diffusion of O interstitials along the Σ3 (111) symmetric tilt boundary with [1-10] tilt axis in CsCl-type RhAl / r2SCAN (remark: not checked against measurements) / segregation energy relative to the same defect in bulk RhAl (negative = favourable): -1.14 eV